DFT results

PbGe$_{3}$STe$_{2}$Se (space group Cm, no. 8)
functional: DFT (PBEsol)
max. Γ phonon freq. (computed cell): 191.2 1/cm

Ba3AsPS8 (space group P3m1)
functional: DFT (PBEsol)
max. Γ phonon freq. (computed cell): 579.8 1/cm
median ħω of optical transitions: 5.734 eV